{"compound": "InSc2BSb4", "space_group": "P-4m2", "method": "MS-PBEl", "remark": "doubtful: it includes the strain energy of another functional's geometry", "formation enthalpy [eV atom⁻¹]": 0.09}
{"compound": "Ti2HfMoC4", "space_group": "C2/m", "method": "v2-sregTM", "calculated band-gap energy [eV]": 0.00}
{"compound": "InAlB2P4", "space_group": "P3m1", "method": "PET-MAD-S 1.6 (machine-learned potential)", "min. optical phonon freq. at Γ (imag. as negative) [cm⁻¹]": 52.83}
{"compound": "TiMoGe2Si2", "space_group": "F222", "method": "DFT-r2SCAN", "unit-cell parameter a [angstrom]": 4.755, "unit-cell parameter b [angstrom]": 8.490, "unit-cell parameter c [angstrom]": 8.655, "density [g/cm3]": 6.563, "mean distance to the closest neighbouring atom [angstrom]": 2.548}
{"compound": "HfTa2NbC3", "space_group": "R3m", "method": "PET-OMat-S (machine-learned potential)", "volume per atom [Å^3/atom]": 12.9}
{"compound": "TiNb3CrN5", "space_group": "Imm2", "method": "SCAN+rVV10", "magnetic moment [μB/atom]": 0.22}
{"compound": "ZnGe2O5", "space_group": "P-1", "method": "revPBE0", "calculated Eg^dir [eV]": 4.972}
{"compound": "In5BP3Sb3", "space_group": "P3m1", "method": "SevenNet-0 (machine-learned potential)", "elastic stiffness c44 [GPa]": 9.76, "Poisson's ratio (Hill)": 0.362, "estimated Vickers hardness (empirical correlation) [GPa]": 2.145, "isotropic aggregate VP [km/s]": 3.575, "transverse acoustic velocity vT in polycrystalline form [km/s]": 1.665, "Debye temperature from elastic wave velocities [K]": 183.4}
{"compound": "Ag6Pd2Sn3Sb", "space_group": "Pmm2", "method": "DFT-PBEsol", "formation enthalpy [eV atom⁻¹]": 0.13}
{"compound": "TaInF3", "space_group": "Pm-3m", "method": "DFT-r2SCAN", "remark": "doubtful: a missing or small moment may come from starting with too little spin, or none", "calculated band-gap energy [eV]": 0.00}
{"compound": "XeCl2", "space_group": "I4/mmm", "method": "r²SCAN+D3(BJ)", "remark": "doubtful", "CBM effective mass [mₑ]": 0.98}
{"compound": "In5GaAlSb7", "space_group": "R3m", "method": "PET-MAD-S 1.6 (machine-learned potential)", "min. optical phonon freq. at Γ (imag. as negative) [cm⁻¹]": 30.35}
{"compound": "SrCo4P3", "space_group": "P4/mmm", "method": "BLYP", "volume per atom [Å^3/atom]": 15.4}
{"compound": "LaCu2Ga2", "space_group": "P4/nmm", "method": "PET-OMat-S (machine-learned potential)", "Hill shear modulus [GPa]": 22.48, "Hill-averaged Young's modulus [GPa]": 61.82, "elastic stiffness c11 [GPa]": 136.9, "elastic stiffness c12 [GPa]": 39.88, "elastic stiffness c13 [GPa]": 70.96, "elastic stiffness c33 [GPa]": 104.5}
{"compound": "Ba2BiPO6", "space_group": "Fm-3m", "method": "DFT-r2SCAN", "CBM effective mass [mₑ]": 0.42}
{"compound": "PbSnTe2", "space_group": "Amm2", "method": "DFT-HSE06", "calculated band-gap energy [eV]": 0.58}
{"compound": "VCu8", "space_group": "I4/mmm", "method": "DFT-PBEsol", "remark": "not the ground state", "elastic stiffness c13 [GPa]": 149.4, "elastic stiffness c33 [GPa]": 185.7, "elastic stiffness c44 [GPa]": 89.22, "maximum site-projected spin moment [Bohr magnetons]": 1.650, "Poisson's ratio (Hill)": 0.366, "isotropic aggregate VP [km/s]": 5.043}
{"compound": "AlSnTe3", "space_group": "P-31m", "method": "rev-vdW-DF2", "volume per atom [Å^3/atom]": 32.4}
{"compound": "AlGaIn6N6Sb2", "space_group": "Cm", "method": "SG4", "remark": "doubtful: it includes the strain energy of another functional's geometry", "formation enthalpy [eV atom⁻¹]": 0.12}
{"compound": "AgCuIn", "space_group": "I4/mmm", "method": "WC", "calculated band-gap energy [eV]": 0.00}
{"compound": "Ca3CrO6", "space_group": "R3", "method": "DFT-HSE06", "calculated Eg^dir [eV]": 2.198, "median energy of optical transitions [eV]": 4.248}
{"compound": "CH7P7Se4", "space_group": "Pc", "method": "r²SCAN+D3(BJ)", "remark": "doubtful", "CBM effective mass [mₑ]": 1.58}
{"compound": "Ni5In3", "space_group": "Cmmm", "system": "-0.8% biaxial strain in the (010) plane", "method": "DFT-r2SCAN", "unit-cell parameter a [angstrom]": 6.923, "unit-cell parameter b [angstrom]": 8.073, "unit-cell parameter c [angstrom]": 3.954, "density [g/cm3]": 9.587, "mean distance to the closest neighbouring atom [angstrom]": 2.591, "shortest Ni–neighbor distance in the first coordination shell [angstrom]": 2.558}
{"compound": "Sr2CrNbO6", "space_group": "C2/m", "system": "alternating spin-up and spin-down (110) planes", "method": "mTASK", "magnetic moment [μB/atom]": 0.00}